| Crystal | Space group | Case | experimental value | Theory | Remark | Result |
|---|---|---|---|---|---|---|
| BiInSnTe4 | - | sheet | - | HSE06@PBE | doubtful | valence band maximum below the vacuum level 5.0 eV |
| Ge2MoSi2W | Cm | -1% biaxial strain parallel to (001) | - | PET-OMat-S (machine-learned potential) | - | strain energy 4.341 meV/atom; average in-plane stress (tensile positive) -4.894 GPa |
| Mo3Te8W | Imm2 | - | - | rev-vdW-DF2 | doubtful | CBM effective mass 0.48 mₑ |
| CrPtS4 | P2/m | - | - | LAK | - | magnetization M 0.4 μB/atom |
| As2Ga4PSb | I-42m | - | - | PET-OMAD-S (machine-learned potential) | - | G_VRH 38.65 GPa; modulus of elasticity (Hill average) 96.27 GPa; elastic stiffness coefficient c11 99.10 GPa; elastic stiffness coefficient c12 44.25 GPa; elastic stiffness coefficient c13 46.25 GPa; elastic stiffness coefficient c33 95.67 GPa |
| AgF6FeRh | P4_2nm | - | - | PBE+U | - | enthalpy of formation -1.9 eV atom⁻¹ |
| NbPdSi5W2 | Cm | - | - | GGA-PBE | doubtful: it includes the strain energy of another functional's geometry | enthalpy of formation -0.3 eV atom⁻¹ |
| As4BIn3 | Pm | +4.5% strain along the [010] axis, no transverse cell relaxation | - | GGA-PBE | - | strain energy 12.38 meV/atom; σ (uniaxial, tension positive) 3.417 GPa |
| Nd2O4Pd | I4/mmm | - | - | SevenNet-0 (machine-learned potential) | - | cell volume per atom 15 Å³/atom |
| Al3Rh | Pm-3m | - | - | GGA-PBE | - | a-axis length 3.874 Å; mass density 5.250 g cm⁻³; average nearest-neighbor distance 2.739 Å |
| MnFeNi6 | P4/mmm | +0.8% biaxial strain in the (001) plane | - | DFT-LDA | - | cell volume per atom 10 Å³/atom |
| BInN3Y | I4mm | - | - | PET-OMat-S (machine-learned potential) | - | cell volume per atom 13 Å³/atom |
| Sr4Ti3O10 | I4/mmm | - | a = 3.9, c = 28.1 Å (Ruddlesden-Popper) | GGA-PBEsol | - | a-axis length 3.893 Å; c 28.03 Å; mass density 5.113 g cm⁻³; average nearest-neighbor distance 2.100 Å; shortest O–neighbor distance in the first coordination shell 1.943 Å; longest O–neighbour distance in the first coordination sphere 1.983 Å |
| Nb2S7SeW2 | Pm | uniaxially strained by -3.6% along [100] | - | GFN1-xTB (tight binding) | doubtful: this method may have relaxed the cell to another structure than the given one | electronic density of states near the Fermi level (within about 0.4 eV) 0.521 states/eV per atom; strain energy 9.544 meV/atom; σ (uniaxial, tension positive) -5.418 GPa |
| GaInSb2 | P3m1 | - | - | PW91 | - | cell volume per atom 33 Å³/atom |
| NbPtS4 | P-3m1 | - | - | PBE+D3(BJ) | - | calculated bandgap energy 0.0 eV |